{"compound": "AuAg4", "space_group": "R-3m", "method": "EAM (force field)", "c44 [GPa]": 26.39, "Hill-averaged Poisson ratio": 0.369, "longitudinal wave velocity of the polycrystalline aggregate [km/s]": 3.512, "isotropic aggregate V_S [km/s]": 1.599, "Debye temperature Θ_D from the average sound velocity [K]": 208.9}
{"compound": "Ca2 Cr1 O6 Ti1", "space_group": "P4/mmm", "method": "DFT-PBEsol", "mass density [g/cc]": 4.219, "mean distance to the closest neighbouring atom [angstrom]": 2.037, "a-axis length [angstrom]": 5.365, "unit cell dimension c [angstrom]": 3.775, "Cr-site bond length averaged over the 6 nearest neighbours [angstrom]": 1.877}
{"compound": "Al1 W1", "space_group": "Cmmm", "system": "on the lattice of TiW", "method": "DFT-PBEsol", "near-Fermi-level density of states (DOS, window half-width ≈ 0.2 eV) [states/eV per atom]": 0.504, "average v_F [10⁵ m/s]": 6.422}
{"compound": "Pb1 Se1 Te2 Zn2", "space_group": "Cm", "method": "SevenNet-0 (machine-learned potential)", "incompressibility [GPa]": 27}
{"compound": "Ge2TiSnO6", "space_group": "P4mm", "method": "WC", "harmonic mean of the directional hole effective masses [m₀]": 0.749}
{"compound": "WMoO6", "space_group": "P4mm", "method": "rSCAN", "remark": "doubtful", "average electron effective mass [m₀]": 0.24}
{"compound": "Sb2 Sn2 Te5", "space_group": "R3m", "system": "+1% biaxial strain in the (0001) plane", "method": "r2SCAN+rVV10", "elastic strain energy [meV atom⁻¹]": 1.477, "average in-plane stress (tensile positive) [GPa]": 0.692}
{"compound": "Ac2ZnSn", "space_group": "Fm-3m", "system": "-1% biaxial strain in the (001) plane", "method": "rSCAN", "near-Fermi-level density of states (DOS, window half-width ≈ 0.2 eV) [states/eV per atom]": 0.794, "average v_F [10⁵ m/s]": 3.906}
{"compound": "In5P3AsSb", "space_group": "R3m", "method": "DFT (LDA)", "remark": "doubtful: it includes the strain energy of another functional's geometry", "E_f [eV per atom]": -0.14}
{"compound": "Mo1 N4 Ta1 W2", "space_group": "Amm2", "method": "PET-OMat-S (machine-learned potential)", "E_f [eV per atom]": -0.53}
{"compound": "Ga1 N2 Y1", "space_group": "I4_1/amd", "method": "PET-OMat-S (machine-learned potential)", "lowest Γ-point phonon frequency excluding acoustic modes (imaginary reported as negative) [1/cm]": -240.4}
{"compound": "cubic cesium lead trifluoride", "space_group": "Pm-3m", "system": "+1.5% biaxial strain in the (001) plane", "method": "HSE06@PBE", "calculated energy gap [eV]": 4.04}